Relaxed structures from a DFT study of SiH3Cl adsorbed on Ru/Si-terminated CsCl-type RuSi(110) precovered with 13.4 O per nm²

They can include metastable forms and reference structures, such as a clean host or a free molecule. Learned potentials proposed many of the starting structures, and made any amorphous part.

A slab (ClH3O13Ru32Si33), relaxed in rev-vdW-DF2 with the first 32 atoms held:
82
Lattice="10.1525 0 0 -3.3842 9.5719 0 0 0 25" pbc="T T F"
Ru 0.846 1.196 6
Si 3.384 1.196 6
Ru 5.922 1.196 6
Si 8.46 1.196 6
Si 0 3.59 6
Ru 2.538 3.59 6
Si 5.076 3.59 6
Ru 7.614 3.59 6
Ru -0.846 5.982 6
Si 1.692 5.982 6
Ru 4.23 5.982 6
Si 6.768 5.982 6
Si -1.692 8.375 6
Ru 0.846 8.375 6
Si 3.384 8.375 6
Ru 5.922 8.375 6
Si 0 0 8.072
Ru 2.538 0 8.072
Si 5.076 0 8.072
Ru 7.614 0 8.072
Ru -0.846 2.393 8.072
Si 1.692 2.393 8.072
Ru 4.23 2.393 8.072
Si 6.768 2.393 8.072
Si -1.692 4.786 8.072
Ru 0.846 4.786 8.072
Si 3.384 4.786 8.072
Ru 5.922 4.786 8.072
Ru -2.538 7.179 8.072
Si 0 7.179 8.072
Ru 2.538 7.179 8.072
Si 5.076 7.179 8.072
Ru 0.879 1.211 9.994
Ru 2.553 3.603 10.016
Ru 4.252 6.006 10.01
Ru 5.947 8.398 9.999
Si 8.442 1.136 10.107
Si 3.349 1.182 10.105
Ru 5.953 1.241 10.1
Si 5.032 3.582 10.13
Ru 7.63 3.63 10.076
Si 1.651 5.869 10.143
Ru -0.846 6.021 10.078
Si 3.338 8.332 10.084
Si -1.728 8.355 10.096
Ru 0.831 8.43 10.109
Si -0.036 3.52 10.17
Si 6.713 5.96 10.151
Ru 9.283 2.119 12.043
Ru 4.074 2.281 12.099
Ru 0.735 4.622 12.081
Ru 5.909 4.71 12.128
Ru 2.448 6.925 12.058
Ru 7.461 7.071 12.15
Ru 4.267 9.408 12.077
Ru -1.031 9.489 12.1
Si 6.292 1.618 12.706
Si 8.063 3.956 12.713
Si -0.516 6.483 12.717
Si 1.16 8.797 12.681
O 4.197 7.588 12.875
O 4.196 4.099 13.059
O 2.472 1.664 13.177
O -2.613 8.852 13.164
Si 1.109 2.583 13.445
O 5.388 0.4 13.587
O 7.077 2.826 13.63
O -1.118 5.071 13.591
Si 2.971 5.086 13.648
O 6.266 6.2 13.593
Si 9.511 0.025 13.701
O 0.269 7.667 13.673
O 1.829 3.944 14.232
Si 4.98 7.043 14.21
O 0.045 1.506 14.277
O 3.874 5.973 14.822
O 5.588 8.45 14.855
H -1.769 7.103 15.602
H -0.977 9.425 15.652
Si -1.016 8.126 16.377
H 0.355 7.651 16.698
Cl -2.04 8.433 18.151

A slab (ClH3O13Ru32Si33), relaxed in rev-vdW-DF2 with the first 32 atoms held:
82
Lattice="10.1525 0 0 -3.3842 9.5719 0 0 0 25" pbc="T T F"
Ru 0.846 1.196 6
Si 3.384 1.196 6
Ru 5.922 1.196 6
Si 8.46 1.196 6
Si 0 3.59 6
Ru 2.538 3.59 6
Si 5.076 3.59 6
Ru 7.614 3.59 6
Ru -0.846 5.982 6
Si 1.692 5.982 6
Ru 4.23 5.982 6
Si 6.768 5.982 6
Si -1.692 8.375 6
Ru 0.846 8.375 6
Si 3.384 8.375 6
Ru 5.922 8.375 6
Si 0 0 8.072
Ru 2.538 0 8.072
Si 5.076 0 8.072
Ru 7.614 0 8.072
Ru -0.846 2.393 8.072
Si 1.692 2.393 8.072
Ru 4.23 2.393 8.072
Si 6.768 2.393 8.072
Si -1.692 4.786 8.072
Ru 0.846 4.786 8.072
Si 3.384 4.786 8.072
Ru 5.922 4.786 8.072
Ru -2.538 7.179 8.072
Si 0 7.179 8.072
Ru 2.538 7.179 8.072
Si 5.076 7.179 8.072
Ru 0.879 1.211 9.994
Ru 2.553 3.603 10.016
Ru 4.252 6.006 10.009
Ru 5.948 8.398 9.999
Si 8.442 1.136 10.107
Si 3.349 1.182 10.105
Ru 5.953 1.242 10.1
Si 5.032 3.582 10.131
Ru 7.631 3.631 10.076
Si 1.651 5.87 10.143
Ru -0.846 6.021 10.078
Si 3.338 8.332 10.084
Si -1.728 8.355 10.096
Ru 0.831 8.43 10.109
Si -0.035 3.52 10.171
Si 6.713 5.96 10.151
Ru 9.283 2.12 12.044
Ru 4.074 2.28 12.099
Ru 0.735 4.622 12.081
Ru 5.91 4.711 12.127
Ru 2.449 6.926 12.058
Ru 7.461 7.071 12.15
Ru 4.267 9.408 12.077
Ru -1.031 9.489 12.1
Si 6.293 1.619 12.706
Si 8.064 3.958 12.714
Si -0.516 6.484 12.718
Si 1.161 8.798 12.68
O 4.199 7.587 12.873
O 4.197 4.1 13.058
O 2.471 1.665 13.176
O -2.614 8.852 13.164
Si 1.108 2.583 13.445
O 5.389 0.401 13.587
O 7.078 2.826 13.63
O -1.117 5.073 13.592
Si 2.972 5.086 13.647
O 6.268 6.2 13.595
Si 9.511 0.026 13.701
O 0.27 7.668 13.673
O 1.829 3.945 14.231
Si 4.981 7.043 14.21
O 0.045 1.507 14.277
O 3.874 5.974 14.822
O 5.587 8.45 14.855
H -1.763 7.129 15.622
H -0.957 9.446 15.637
Si -1 8.157 16.379
H 0.369 7.678 16.699
Cl -2.012 8.497 18.155

A slab (ClH3O13Ru32Si33), relaxed in rev-vdW-DF2 with the first 32 atoms held:
82
Lattice="10.1525 0 0 -3.3842 9.5719 0 0 0 25" pbc="T T F"
Ru 0.846 1.196 6
Si 3.384 1.196 6
Ru 5.922 1.196 6
Si 8.46 1.196 6
Si 0 3.59 6
Ru 2.538 3.59 6
Si 5.076 3.59 6
Ru 7.614 3.59 6
Ru -0.846 5.982 6
Si 1.692 5.982 6
Ru 4.23 5.982 6
Si 6.768 5.982 6
Si -1.692 8.375 6
Ru 0.846 8.375 6
Si 3.384 8.375 6
Ru 5.922 8.375 6
Si 0 0 8.072
Ru 2.538 0 8.072
Si 5.076 0 8.072
Ru 7.614 0 8.072
Ru -0.846 2.393 8.072
Si 1.692 2.393 8.072
Ru 4.23 2.393 8.072
Si 6.768 2.393 8.072
Si -1.692 4.786 8.072
Ru 0.846 4.786 8.072
Si 3.384 4.786 8.072
Ru 5.922 4.786 8.072
Ru -2.538 7.179 8.072
Si 0 7.179 8.072
Ru 2.538 7.179 8.072
Si 5.076 7.179 8.072
Ru 5.94 1.209 10.014
Ru 7.638 3.618 10.02
Ru -0.823 6.007 10.004
Ru 0.881 8.39 9.994
Ru 0.86 1.241 10.08
Si 8.412 1.19 10.118
Si 5.04 3.477 10.139
Si -0.055 3.568 10.142
Ru 2.539 3.629 10.081
Si 6.727 5.936 10.092
Si 1.656 5.963 10.093
Ru 4.22 6.038 10.108
Si -1.706 8.318 10.1
Si 3.351 8.36 10.1
Ru 5.957 8.42 10.102
Si 3.345 1.125 10.165
Ru -0.875 9.298 12.044
Ru 4.126 2.217 12.073
Ru 9.27 2.295 12.124
Ru 5.817 4.533 12.066
Ru 0.702 4.68 12.139
Ru 7.653 7.019 12.091
Ru 2.347 7.093 12.097
Ru 4.077 9.465 12.096
Si 1.293 1.573 12.711
Si 2.887 4.085 12.7
Si 4.535 6.417 12.674
Si 6.298 8.806 12.702
O 7.487 5.26 12.98
O 7.575 1.687 13.078
O 0.779 6.449 13.174
O 2.473 8.842 13.17
Si 4.486 0.179 13.445
O -0.559 3.835 13.507
O 0.297 0.45 13.632
O 2.225 2.711 13.6
Si 6.346 2.684 13.646
O 5.382 7.59 13.579
O 3.675 5.264 13.661
Si -0.634 7.196 13.712
O 5.2 1.545 14.234
Si 8.347 4.648 14.241
O 0.058 8.671 14.297
O 7.247 3.556 14.831
O -1.157 6.045 14.875
H 1.635 5.177 15.585
H 2.698 3.195 16.573
Cl -0.208 3.224 16.689
Si 1.626 4.214 16.713
H 1.73 4.921 18.016

A slab (ClH3O13Ru32Si33), relaxed in rev-vdW-DF2 with the first 32 atoms held:
82
Lattice="10.1525 0 0 -3.3842 9.5719 0 0 0 25" pbc="T T F"
Ru 0.846 1.196 6
Si 3.384 1.196 6
Ru 5.922 1.196 6
Si 8.46 1.196 6
Si 0 3.59 6
Ru 2.538 3.59 6
Si 5.076 3.59 6
Ru 7.614 3.59 6
Ru -0.846 5.982 6
Si 1.692 5.982 6
Ru 4.23 5.982 6
Si 6.768 5.982 6
Si -1.692 8.375 6
Ru 0.846 8.375 6
Si 3.384 8.375 6
Ru 5.922 8.375 6
Si 0 0 8.072
Ru 2.538 0 8.072
Si 5.076 0 8.072
Ru 7.614 0 8.072
Ru -0.846 2.393 8.072
Si 1.692 2.393 8.072
Ru 4.23 2.393 8.072
Si 6.768 2.393 8.072
Si -1.692 4.786 8.072
Ru 0.846 4.786 8.072
Si 3.384 4.786 8.072
Ru 5.922 4.786 8.072
Ru -2.538 7.179 8.072
Si 0 7.179 8.072
Ru 2.538 7.179 8.072
Si 5.076 7.179 8.072
Ru 0.842 1.206 10.049
Ru 7.602 3.606 10.05
Ru 4.256 5.979 10.019
Ru 0.798 8.367 10.044
Ru 5.938 8.379 10.011
Si 3.335 1.228 10.112
Ru 5.911 1.229 10.058
Ru 2.554 3.61 10.054
Si 5.044 3.624 10.145
Ru -0.881 5.921 10.134
Si 1.714 5.968 10.07
Si -1.747 8.393 10.092
Si 3.361 8.391 10.063
Si 8.505 1.179 10.15
Si 6.721 5.977 10.17
Si 0.021 3.538 10.29
Ru 2.512 7.172 11.993
Ru 4.249 9.496 11.995
Ru 4.236 2.296 12.11
Ru 1.143 5.005 12.146
Ru -2.489 7.093 12.139
Ru -0.843 9.491 12.099
Ru 8.973 2.237 12.23
Ru 6.107 4.578 12.227
Si -1.531 4.688 12.243
Si 6.575 1.985 12.549
Si -0.039 7.029 12.619
O 4.39 7.583 12.615
Si 1.539 9.209 12.755
O 0.541 3.169 12.989
O -2.544 8.911 13.049
O 4.359 4.037 13.165
O 2.703 1.595 13.253
O -0.662 5.618 13.495
O 6.375 6.209 13.532
O 5.689 0.864 13.654
Si 9.751 0.23 13.785
Si 3.042 4.874 13.82
O 0.531 8.2 13.772
Si 5.066 7.102 14.036
Si 1.515 2.429 14.068
O 3.924 6.082 14.677
O 5.627 8.525 14.683
O 0.553 1.268 14.758
O 2.344 3.66 14.809
H -1.595 7.854 15.6
H 3.189 0.263 15.997
Si -0.592 8.491 16.495
H 0.596 7.616 16.673
Cl -1.493 8.747 18.343

A slab (O13Ru32Si32), relaxed in rev-vdW-DF2 with the first 32 atoms held:
77
Lattice="10.1525 0 0 -3.3842 9.5719 0 0 0 25" pbc="T T F"
Ru 0.846 1.196 6
Si 3.384 1.196 6
Ru 5.922 1.196 6
Si 8.46 1.196 6
Si 0 3.59 6
Ru 2.538 3.59 6
Si 5.076 3.59 6
Ru 7.614 3.59 6
Ru -0.846 5.982 6
Si 1.692 5.982 6
Ru 4.23 5.982 6
Si 6.768 5.982 6
Si -1.692 8.375 6
Ru 0.846 8.375 6
Si 3.384 8.375 6
Ru 5.922 8.375 6
Si 0 0 8.072
Ru 2.538 0 8.072
Si 5.076 0 8.072
Ru 7.614 0 8.072
Ru -0.846 2.393 8.072
Si 1.692 2.393 8.072
Ru 4.23 2.393 8.072
Si 6.768 2.393 8.072
Si -1.692 4.786 8.072
Ru 0.846 4.786 8.072
Si 3.384 4.786 8.072
Ru 5.922 4.786 8.072
Ru -2.538 7.179 8.072
Si 0 7.179 8.072
Ru 2.538 7.179 8.072
Si 5.076 7.179 8.072
Ru 5.937 1.21 10.016
Ru 7.636 3.613 10.011
Ru -0.821 6.004 9.999
Ru 0.88 8.389 9.995
Ru 0.862 1.238 10.076
Si 8.415 1.189 10.129
Si 5.034 3.477 10.142
Ru 2.538 3.627 10.078
Si 6.722 5.94 10.085
Si 1.657 5.961 10.097
Ru 4.216 6.037 10.109
Si -1.709 8.316 10.105
Si 3.349 8.36 10.104
Ru 5.954 8.421 10.1
Si 3.349 1.127 10.17
Si -0.056 3.568 10.15
Ru -0.87 9.3 12.044
Ru 4.118 2.23 12.081
Ru 9.292 2.313 12.128
Ru 5.831 4.53 12.056
Ru 0.696 4.676 12.15
Ru 7.657 7.02 12.076
Ru 2.354 7.093 12.1
Ru 4.076 9.46 12.098
Si 1.298 1.569 12.715
Si 2.872 4.093 12.726
Si 4.545 6.403 12.686
Si 6.295 8.8 12.704
O 7.58 5.197 12.869
O 7.581 1.703 13.061
O 0.776 6.453 13.172
O 2.474 8.842 13.175
Si 4.492 0.188 13.443
O 0.307 0.439 13.631
O 2.259 2.686 13.6
Si 6.353 2.691 13.644
O -0.504 3.807 13.589
O 5.39 7.582 13.584
O 3.648 5.282 13.674
Si -0.636 7.203 13.703
O 5.213 1.549 14.232
Si 8.362 4.65 14.203
O 0.052 8.681 14.284
O 7.257 3.581 14.818
O -1.183 6.053 14.855
